- α-cristobalite SiO₂(101) surface with 4.9 single silanol groups per nm², C atom (bonded to 2 H, O and C; one of 5 alike) of intact adsorbed Ta(OEt)5, coverage = 0.61/nm2: r2SCAN ΔSCF on r2SCAN+rVV10 geometries (remark: not checked against measurements) core-level C 1s binding-energy shift (relative to C bonded to 2 H, O and C in gaseous Ta(OEt)5) -0.31 eV, initial-state part of the C 1s shift (relative to C bonded to 2 H, O and C in gaseous Ta(OEt)5) 0.35 eV, final-state (screening) part of the C 1s shift (relative to C bonded to 2 H, O and C in gaseous Ta(OEt)5) -0.66 eV
- Pca2₁ ZrO₂ with Gd on 3.12% and Ta on 3.12% of the cation sites, unstressed, disorder represented by a single Zr₃₀GdTaO₆₄ quasirandom cell: HSE06 (remark: not checked against measurements) ε∞ (mean) 4.68
- diamond cubic Si (space group Fd-3m, no. 227), O at an interstitial site neighboring an In substitutional, charge state 0, Cs symmetry: PBEsol at r2SCAN's lattice O–Si separation averaged over 2 neighbours of the defect's oxygen atom (64-site supercell, single-k-point sampling) 1.646 Å
- first intermediate in the aqueous cleavage of the Ge-H bond of GeH(GeH3)(OH)-H (a cluster model of germanium) by OH⁻, 3 further explicit waters, etchant at 1 mol/L, associative path; at this point: adduct: B3LYP-D4/C-PCM internuclear distance of the scissile Ge–H bond to the leaving group 1.538 Å
- amorphous InGaZnO4 (cooled at 3 K/ps), Ga atom (neighbours O at 1.83, 1.88, 1.88 and 1.88 Å; nearest metal In at 3.18 Å; 2.4 Å from the defect) at interstitial H (charge 0; as H on metal; nearest metals Zn at 1.8 Å, Ga at 2.1 Å, Ga at 2.4 Å, Ga at 2.6 Å and Ga at 3.3 Å): r²SCAN (remark: a learned potential made the glass; the structure isn't a minimum in HSE06; this form is never the stable one in HSE06) Ns↑ − Ns↓ in the atom's PAW sphere -0.002 electrons, α minus β p-electron population in the atom's PAW sphere -0.005 electrons, atomic d spin population ρd within the PAW radius 0.000 electrons
- amorphous Si3N4, reaction Si-N + H2 → Si-H + H-N of one molecule with one Si-N bond, at the bond with the lowest transition state found: rev-vdW-DF2 on r2SCAN+rVV10 geometries (remark: barely checked against measurements; a learned potential made the glass; probably about 0.2 eV too low, to judge by coupled cluster on molecules) energy barrier relative to the most stable pre-reaction complex at the bond 0.69 eV
- electron-induced heterolytic cleavage TaOCl → TaO⁺ + Cl⁻ in the gas phase: r2SCAN-D4//ωB97X-D3(BJ) (remark: not checked against measurements; a ground state's spin is unsure; lacks the spin-orbit correction) thermodynamic threshold (T = 0 K) 8.93 eV
- Ru (space group P6₃/mmc, no. 194), Li impurity: PBEsol on r2SCAN geometries (remark: the same calculation in r2SCAN missed its lab check on differences between solutes) equilibrium Ea for diffusion via vacancies, from the ground-state site 4.83 eV
- CH₃CHCH₂ adsorbed on the N/Ti termination of TiN(100): detailed balance with unit sticking on rev-vdW-DF2 (remark: this method missed its lab check on binding energies) log10 k_des (s⁻¹) at 200 °C 11.4, log10 k_des (s⁻¹) at 300 °C 12.2, log10 k_des (s⁻¹) at 400 °C 12.7
- rock salt Ga0.75Sc0.25N with In on 4.17% of the cation sites, stress-free, one quasi-random Ga34Sc12In2N48 cell: PBEsol (remark: the same calculation in r2SCAN+rVV10 missed its lab check) ΔE relative to wurtzite 443.9 meV per formula unit
- polar orthorhombic HfO₂ (space group Pca2₁, no. 29), interstitial vanadium diffusion, path: the lowest for long-range travel along one line, charge +2: r²SCAN (remark: depends on the cell's size; the supercell may bias an open shell's anisotropy; not checked against measurements) migration barrier at a hydrostatic volumetric strain of -1.5% 2.888 eV, migration barrier at a hydrostatic volumetric strain of +1.5% 3.053 eV, Em at -2% biaxial (001) in-plane strain 2.870 eV, Em at +2% biaxial (001) in-plane strain 3.116 eV, activation energy for migration with uniaxial stress along [100] giving -1% strain 2.934 eV, activation energy for migration with uniaxial stress along [100] giving +1% strain 3.010 eV
- amorphous In-Ga-Zn-O (In:Ga:Zn = 1:1:2), O atom (of a hydroxyl; neighbours Ga at 2.04 Å (which has 5 O), Zn at 2.12 Å (4 O), Zn at 2.16 Å (4 O); H at 0.969 Å; 0.97 Å from the defect) at interstitial H (charge -1; as a hydroxyl; nearest metals Ga at 2.3 Å, Zn at 2.4 Å, Zn at 2.5 Å, Zn at 2.5 Å and In at 3.1 Å): HSE06 on r2SCAN geometries (remark: such values missed their lab check; a learned potential made the glass; it may ionize in a larger cell; metals trap two of the electrons, and in HSE06 such forms are almost never as stable as charge +1) ¹⁷O quadrupolar coupling constant C_Q -5.87 MHz, asymmetry parameter of the nuclear quadrupole interaction 0.25
- GaAs (space group F-43m, no. 216), pure shear stress on the (110) plane in the [1-10] direction: PBEsol (remark: the same calculation in r2SCAN missed its lab check; another distortion may set in much earlier) ideal shear strength (first maximum of the true stress) 5.66 GPa
- amorphous In-Ga-Zn-O (In:Ga:Zn = 4:2:3), O atom (bonded to 1 In, 1 Ga and 1 Zn at 1.82 to 2.11 Å), quenched structure 6, no defects: HSE06 on r2SCAN geometries (remark: such values missed their lab check; a learned potential made the glass) ¹⁷O quadrupolar coupling constant C_Q 4.63 MHz
- YSn2 (space group Cmcm), r2SCAN structure, axes c < a < b: PBEsol + Boltzmann transport with a constant mean free path (remark: the same calculation in r2SCAN missed its lab check; the mean Hall coefficient's sign depends on the scattering that is assumed) ordinary Hall effect (OHE) coefficient in a weak a-axis magnetic field at 295 K (negative for electrons) 0.646 ×10⁻¹⁰ m³/C, ordinary RH at 295 K (H ∥ b, low-field limit, negative if electron-like) 0.092 ×10⁻¹⁰ m³/C, normal Hall coefficient at 295 K in a weak magnetic field parallel to c (negative for n-type conduction) 0.964 ×10⁻¹⁰ m³/C, directional mean of the ordinary Hall coefficient for ωcτ ≪ 1 at 295 K (RH < 0 for electrons) 0.567 ×10⁻¹⁰ m³/C
- LuCu₄Al₈ (space group I4/mmm, no. 139), crystal structure from r2SCAN: PBEsol + Boltzmann transport with a constant mean free path (remark: the same calculation in r2SCAN missed its lab check) 295 K Hall concentration (unsigned, from the mean Hall coefficient) 4.79 ×10²² cm⁻³, μH/λ at 295 K (mean free path λ in nm) 0.768 cm²/Vs
- Al-substituted Ga₀.₇₅Sc₀.₂₅N in the layered hexagonal phase, kept flat, with Al at 8.33% cation-site occupancy, unstressed, disorder represented by a single Ga₃₂Sc₁₂Al₄N₄₈ quasirandom cell: r²SCAN (remark: not checked against measurements) ΔE relative to wurtzite 264.7 meV per formula unit
- antipolar orthorhombic (Pbca) ZrO2 with Ba on 3.12% of the cation sites and compensating vacancies on 1.56% of the O sites, clamped to the polar phase's (001) plane at 0% biaxial strain, in its own lowest orientation, one quasi-random Zr31BaO63 cell: HSE06 on r2SCAN+rVV10 geometries (remark: not checked against measurements) calculated band gap Eg (counting any defect levels) 5.33 eV
- amorphous In-Zn oxide (In:Zn = 1:3), H atom (of a hydroxyl; nearest O at 0.981 and 1.93 Å; its O has Zn at 1.96 Å (which has 4 O), Zn at 2.10 Å (5 O), Zn at 2.13 Å (4 O)) at interstitial H (charge +1; as a hydroxyl; nearest metals Zn at 2.5 Å, Zn at 2.5 Å, Zn at 2.6 Å, Zn at 2.6 Å and Zn at 2.6 Å): HSE06 on r2SCAN geometries (remark: such values missed their lab check, which had only other elements; a learned potential made the glass; includes a lasting rearrangement of the glass) electric quadrupole coupling constant C_Q of the ²H nucleus 0.243 MHz, asymmetry parameter of the nuclear quadrupole interaction 0.04
- Hf substituting for Al at the 180° domain wall on (10-10) in wurtzite AlN, IDB* in the zigzag orientation, +4% equibiaxial strain transverse to the polarization, +1 charge state, 94 Å² of boundary per defect: r2SCAN+rVV10 (remark: not checked against measurements; uncorrected for its images' field, which can attract the wall) E_bind (defect–wall, positive when attractive) 0.114 eV, abs(ΔE) between the two domains 0.000 eV
- Al5W (space group P6322), W vacancy: PBEsol (remark: the same calculation in r2SCAN missed its lab check on diffusion in compounds) effective formation energy at 300 °C and exact stoichiometry 2.10 eV
- surface obtained by adsorbing 1.5 HF per nm² on the bare (111) face of bixbyite-structured Y₂O₃, 1.94 nm² surface cell: r2SCAN+rVV10 (remark: from a provisional projection) bond-averaged F-Y ICOHP for added F atoms with Y coordination number 2 -2.70 eV, average F–Y ICOBI of added F atoms coordinated to 2 Y 0.30
- CaPt₂Ge₂ (space group P4/nmm, no. 129), crystal structure from r2SCAN: PBEsol + Boltzmann transport with a constant mean free path (remark: the same calculation in r2SCAN missed its lab check; the mean Hall coefficient's sign depends on the scattering that is assumed; so anisotropic that a polycrystal's value can lie far from the mean) ordinary Hall effect (OHE) coefficient in a weak a-axis magnetic field at 295 K (negative for electrons) 0.142 ×10⁻¹⁰ m³/C, normal Hall coefficient at 295 K in a weak magnetic field parallel to c (negative for n-type conduction) -0.013 ×10⁻¹⁰ m³/C, directional mean of the ordinary Hall coefficient for ωcτ ≪ 1 at 295 K (RH < 0 for electrons) 0.090 ×10⁻¹⁰ m³/C
- gas-phase IrClBr fragmenting into IrBr and atomic chlorine: r2SCAN-D4//ωB97X-D3(BJ) (remark: not checked against measurements) energy required to break the bond at T = 0 K 4.16 eV